Simulation summary

According to r2SCAN on HSE06 geometries, the complex formed by silicon on the lanthanum site and the hydrogen interstitial in hexagonal lanthanum oxide (P-3m1, No. 164) (charge +1, spin 1/2, about C1 symmetry, nucleus: La with 7 O at 2.33 to 2.80 Å and 1 H at 2.79 Å, with the most spin) (remark: hardly checked against measurements for such a metal; this charge is never the stable one; probably depends on the cell's size; the orbital term is left out, and may be large; the isotropic part lacks core polarization) has a ¹³⁹La isotropic hyperfine coupling constant of 71.7 MHz and a lanthanum-139 axial hyperfine parameter b (with A∥ = a + 2b) of 11.7 MHz.